With r2SCAN+U, we obtain for monoclinic Cu3HfO4 [C2/m, #12] a volume of 13.0 Å³ per atom.
With r²SCAN, we obtain for Nb2Ge [Fddd] a volume of 17.1 Å³ per atom.
With r²SCAN, we obtain for trigonal Mg2ScO3 [P-3m1, #164] a volume of 9.9 Å³ per atom.
Calculations on trigonal LaPr4Ga [P-3m1, #164] with r²SCAN yield a volume of 34.8 Å³ per atom.
With r²SCAN, we obtain for hexagonal Sc2BeB3 [P6/mmm, #191] a volume of 10.9 Å³ per atom.
Calculations on triclinic Pb4La4Ti7O24 [P1, #1] with r2SCANh yield a volume of 12.3 Å³ per atom.
Calculations on hexagonal NaNbTe2 [P63/mmc, #194] with r2SCAN+rVV10 yield a volume of 25.1 Å³ per atom.
With BEEF-vdW, we obtain for monoclinic AlTiNbO6 [Pc, #7] a volume of 10.8 Å³ per atom.
Calculations on tetragonal Fe2VAl [I-4m2, #119] with r²SCAN yield a volume of 12.9 Å³ per atom.
Calculations on triclinic Na2Al4O7 [P-1, #2] with GGA-PBEsol yield a volume of 10.3 Å³ per atom.
With rev-vdW-DF2, we obtain for rhombohedral Li2MgB4 [R-3m, #166] a volume of 10.7 Å³ per atom.
Calculations on rhombohedral ordered K0.5Na0.5Cl [R-3m, #166] with r2SCAN+rVV10 yield a volume of 25.7 Å³ per atom.